Calculated properties

RuFeCTe [Pmn2_1] | HSE (remark: not the ground state) | magnetic moment per atom 0.59 μ_B/atom
MnZnTe2 (manganese zinc telluride) [R-3m] | GGA-PBE | magnetic moment per atom 1.17 μ_B/atom
Co3Pd [C2/m], -0.75% biaxial strain in the (001) plane | GGA-PBEsol | magnetic moment per atom 1.36 μ_B/atom
FeMoPSb [Pm] | vdW-DF-C09 | magnetic moment per atom 0.18 μ_B/atom
CrPdOSe [Pm] | SCAN | magnetic moment per atom 0.00 μ_B/atom
antiperovskite Mn3GaC, at the lattice parameters of Mn3AlC | GGA-PBE | magnetic moment per atom 0.81 μ_B/atom [experiment: unstrained Mn3GaC (cubic perovskite, Pm-3m): saturation moment per atom 0.852 μB (ferromagnetic cubic phase)]
MnS (manganese sulfide) [R-3m] | PBEsol+U | magnetic moment per atom 0.00 μ_B/atom
ReTiMo2Te8 (rhenium titanium molybdenum telluride) [Pmm2] | r²SCAN | magnetic moment per atom 0.06 μ_B/atom